r2SCAN run on AuMg3Sr (space group P21/m, #11) finished: field gradient Vzz (Au) = -18.5 ×10²¹ V/m², field gradient's asymmetry (Au) = 0.81
r2SCAN run on AgAuF4 (space group Fddd) finished: field gradient's asymmetry (Ag) = 0.05, field gradient Vzz (Au) = -28.1 ×10²¹ V/m², field gradient's asymmetry (Au) = 0.27, quadrupole coupling size (Au) = 371 MHz, highest NQR line (Au) = 188 MHz